Calculated properties

formula & space group & system & functional & remark & result \\
\hline
interstitial H in amorphous In-Ga-Sn-Zn oxide (In:Ga:Sn:Zn = 2:1:1:2) & - & 145-atom sample no. 4 & DD-PBE0 & a learned potential made the glass; the activation energy is too high, to judge by measurements on In-Ga-Zn oxides & minimax barrier for long-range diffusion starting at the lowest-energy site, charge state +1 1.39 eV \\
OH-terminated m-ZrO$_{2}$(001) (7.5 bridging OH nm⁻²) & - & surface O atom (bonded to 2 Zr, and to Hf of the adsorbate; 0.7 Å below the adsorbate-free surface's top heavy atom; one of 2 alike) beside the adsorbed product of the step O-Hf(NMe2)3* + H2O → O-Hf(NMe2)2(OH)* + HNMe2 (earlier: Hf(NMe2)4 binds at O-H and loses NMe2 as HNMe2), coverage 0.93 per nm² & r2SCAN on r2SCAN+rVV10 geometries & the product may have lower forms & atoms-in-molecules (AIM) charge on O in the ground state -1.32 e; Bader charge of O with the core hole (hole charge included) -0.81 e; range of initial-state O 1s core-level shifts among like atoms (max − min) 0.34 eV \\
amorphous ternary oxide containing gallium and zinc in a mole ratio of 1 to 2 & - & H atom (neighbours Ga at 1.62 Å (which has 3 O), Zn at 1.97 Å (3 O); nearest O at 2.76 and 2.85 Å) at an O vacancy holding one H (charge 0; as H on metal; the missing O was bonded to 1 Ga and 3 Zn; nearest metals Ga at 2.0 Å, Zn at 2.0 Å, Zn at 2.3 Å, Zn at 2.4 Å and Ga at 3.6 Å) & LAK on r2SCAN geometries & not checked against measurements; a learned potential made the glass; this form is never the stable one in HSE06 & A$_{iso}$(¹H) 40.5 MHz; principal hyperfine parameter A$_{ii}$ of ¹H (smallest in magnitude) 37.3 MHz; ¹H A-tensor principal value (middle by absolute value) 38.5 MHz; principal ¹H hyperfine coupling constant of greatest magnitude 45.8 MHz \\
regular As-As bond with added S near the interface of Al$_{2}$O$_{3}$ on As-terminated In$_{0.5}$Ga$_{0.5}$As(001) & - & 1.2 Å into the In0.5Ga0.5As from interface 1, the upper As-terminated (001) face of In0.5Ga0.5As against Al2O3 & HSE & one site in one model; the passivant doesn't stay bonded at the defect & net spin magnetic moment in charge state +2 0.00 μ_B; shortest bond length of the S atom, to Al, charge state +2 2.318 angstrom; net atomic charge on the S atom from IAO population analysis, charge state +2 -0.36 e \\
an extra Bi atom in amorphous ZrB2 & - & relaxed from the largest voids, mean over sites & r²SCAN & not checked against measurements; a learned potential made the glass & dissolution energy relative to bulk Bi 3.10 eV \\
amorphous In-Ga-Zn oxide (In:Ga:Zn = 2:3:1) & - & Ga atom (bonded to 6 O; to 5 O without the defect; 2.54 Å from the defect) at interstitial H (charge +1; as a hydroxyl; nearest metals Ga at 2.5 Å, Zn at 2.6 Å, Zn at 2.8 Å, In at 2.9 Å and In at 2.9 Å) & r²SCAN & not checked against measurements; a learned potential made the glass; without the cell's charged background, about 0.2 eV higher per unit of positive charge; with the core hole its sign may differ & initial-state gallium 1s core-electron binding energy minus its mean value in the film without defects 0.20 eV; Ga 1s binding energy shift without final-state effects, relative to the same atom in the absence of the defect 0.29 eV \\
hexagonal Os (osmium) & P6$_{3}$/mmc, hexagonal & lanthanum diffusion by exchange with a vacancy, on Os's site, paired with a vacancy of Os & RPBE on r2SCAN geometries & the same calculation in r2SCAN missed its lab check on differences between solutes; may not be converged with the cell's size & activation energy of diffusion with equilibrium vacancies 4.37 eV; activation energy of diffusion at a fixed vacancy concentration 1.29 eV \\
gas-phase insertion Pt(MeCp)(CH3)3 + GeH2 → Pt(GeH2CH3)(MeCp)(CH3)2 & - & - & PW6B95-D3(BJ)//ωB97X-D3(BJ) & the same calculation in ωB97M-V missed its lab check on transition metals' reaction enthalpies & molar reaction enthalpy Δ$_{r}$H at T = 298 K -262.4 kJ mol⁻¹ \\